First-principles data

* first intermediate in the aqueous cleavage of the Si-O bond of Si(OH)3-OH by water (helped by NH3), 3 further explicit waters, etchant at 1 mol/L, associative path; at this point: adduct: ωB97M-V/SMD//B3LYP-D4 Si–O(leaving group) Wiberg bond index 0.67, partial charge on the central Si from IAO population analysis 1.88 e, leaving-oxygen IAO charge -0.89 e
* intermediate in the aqueous cleavage of the Si-O bond of Si(GeH₃)₃-OH (a cluster model of SiGe) by acid hydrolysis with H₃O⁺, 3 further explicit waters, etchant at 1 mol/L, associative path; at this point: adduct: ωB97M-V/SMD//B3LYP-D4 Si–O(leaving group) Wiberg bond index 0.23, partial charge on the central Si from IAO population analysis 0.51 e, leaving-oxygen IAO charge -0.73 e
* second transition state in the aqueous cleavage of the Si-O bond of SiF-O at a corner of the cube Si8O12, whose other corners bear H (a cluster model of SiO2) by water, 3 further explicit waters, in pure water, associative path; at this point: Si-O breaks and 2 H transfers: ωB97M-V/SMD//B3LYP-D4 Si–O(leaving group) Wiberg bond index 0.38, partial charge on the central Si from IAO population analysis 1.92 e, leaving-oxygen IAO charge -0.92 e
* fourth intermediate in the aqueous cleavage of the Si-O bond of Si(OSiH3)F2-OSiH3 (a cluster model of SiO2) by acid hydrolysis with H3O⁺, 1 further explicit water, etchant at 1 mol/L, associative path; at this point: adduct: ωB97M-V/SMD//B3LYP-D4 Si–O(leaving group) Wiberg bond index 0.70, partial charge on the central Si from IAO population analysis 2.01 e, leaving-oxygen IAO charge -1.01 e